Computed values

Within r²SCAN, wurtzite AlP (space group P63mc) (+2% biaxial strain in the (0001) plane, other dimensions held) is found to have an average distance from each atom to its closest neighbor of 2.395 angstrom, a minimum distance from Al to its nearest neighbors of 2.395 angstrom and a d_max from Al to its first coordination shell of 2.404 angstrom.
Within r²SCAN, Pt6SnPb5 (space group R32) (-2.25% biaxial strain in the (0001) plane, other dimensions held) is found to have an average distance from each atom to its closest neighbor of 2.737 angstrom, a minimum distance from Pb to its nearest neighbors of 2.746 angstrom and a d_max from Pb to its first coordination shell of 2.851 angstrom.
monoclinic Ba2La2O5 (space group C2/m) (using the Ba2Y2O5 cell parameters) was studied in PBEsol, where its average distance from each atom to its closest neighbor equals 2.350 angstrom and its average La-site bond length (6 nearest neighbors) equals 2.345 angstrom.
K2GeClBr3 (space group Immm) (on the lattice of Rb2GeClBr3) was studied in HSE06, where its average distance from each atom to its closest neighbor equals 2.932 angstrom and its average K-site bond length (9 nearest neighbors) equals 3.689 angstrom.
Within r²SCAN, monoclinic NiCoSi2 (space group P2_1) (using the IrCoSi2 cell parameters) is found to have an average distance from each atom to its closest neighbor of 2.367 angstrom and an average Ni-site bond length (13 nearest neighbors) of 2.623 angstrom.
Within HSE06, rhombohedral PbZn3Te4 (space group R3m) (using the HgZn3Te4 cell parameters) is found to have an average distance from each atom to its closest neighbor of 2.654 angstrom and an average Pb-site bond length (4 nearest neighbors) of 3.029 angstrom.
tetragonal Ti2ZrNi (space group P4/mmm) (using the Ti2NbNi cell parameters) was studied in PBEsol, where its average distance from each atom to its closest neighbor equals 2.630 angstrom and its average Zr-site bond length (14 nearest neighbors) equals 2.936 angstrom.
Within r²SCAN, rhombohedral VGaO3 (space group R-3) (using the VAlO3 cell parameters) is found to have an average distance from each atom to its closest neighbor of 1.889 angstrom and an average Ga-site bond length (6 nearest neighbors) of 1.959 angstrom.
BaNiGa2 (space group R-3m) (on the lattice of BaIrGa2) was studied in r²SCAN, where its average distance from each atom to its closest neighbor equals 2.769 angstrom and its average Ni-site bond length (6 nearest neighbors) equals 2.535 angstrom.
Within r²SCAN, tetragonal Na2CsNbO4 (space group I-42m) (under biaxial strain of -3% in the (001) plane, other dimensions fixed) is found to have an average distance from each atom to its closest neighbor of 2.092 angstrom, a minimum distance from O to its nearest neighbors of 1.850 angstrom and a d_max from O to its first coordination shell of 1.850 angstrom.
Within r2SCAN+rVV10, rhombohedral TiTeH2 (space group R-3m) (using the HfTeH2 cell parameters) is found to have an average distance from each atom to its closest neighbor of 2.164 angstrom and an average Ti-site bond length (7 nearest neighbors) of 2.120 angstrom.
Within HSE06, rhombohedral Sc3In2Al2N7 (space group R-3m) (under biaxial strain of +2% in the (0001) plane, other dimensions fixed) is found to have an average distance from each atom to its closest neighbor of 2.216 angstrom, a minimum distance from In to its nearest neighbors of 2.293 angstrom and a d_max from In to its first coordination shell of 2.318 angstrom.